First-principles data

Q: What does DFT-PBEsol give for CuPt-ordered InGaP2 (R3m) (+2% biaxial strain in the (10-10) plane)?
A: The strain energy per atom is 7.648 meV per atom and the mean in-plane stress σ_∥ (positive = tensile) is 2.799 GPa.

Q: What does DFT-PBEsol give for Mg3ZnO4 (Pmmm, #47) (-2% [010] uniaxial strain)?
A: The strain energy per atom is 3.069 meV per atom and the uniaxial tensile stress (negative in compression) is -5.035 GPa.

Q: What does CHGNet 0.3.0 (machine-learned potential) give for Ag6AsPS8 (Pm, #6) (-1.6% [100] uniaxial strain)?
A: The strain energy per atom is 0.152 meV per atom and the uniaxial tensile stress (negative in compression) is -0.179 GPa.

Task: estimate the WC result for Bi2O2Se (I4/mmm) (+3% biaxial strain in the (100) plane).
Answer: strain energy per atom 13.47 meV per atom and mean in-plane stress σ_∥ (positive = tensile) 4.028 GPa

Q: What does MACE-MPA-0 (machine-learned potential) give for Mn3ZnS2Te2 (Pm, #6) (shear strain of +3.6% between the [001] and [010] directions) (remark: doubtful)?
A: The strain energy per atom is 1.006 meV per atom and the τ is 0.349 GPa.

Task: estimate the DFT (r2SCAN) result for Ga3Al2N4P (Cm) (+2% biaxial strain in the (010) plane, other dimensions held).
Answer: strain energy per atom 12.32 meV per atom and mean in-plane stress σ_∥ (positive = tensile) 7.636 GPa

Q: What does DFT-PBEsol give for NaCdPO4 (I-4, #82) (-3% (100) biaxial strain)?
A: The strain energy per atom is 6.268 meV per atom and the mean in-plane stress σ_∥ (positive = tensile) is -2.216 GPa.

Q: What does DFT (r2SCAN) give for Be3ZnSe4 (P-43m, #215) (+1% (110) biaxial strain)?
A: The strain energy per atom is 1.821 meV per atom and the mean in-plane stress σ_∥ (positive = tensile) is 1.624 GPa.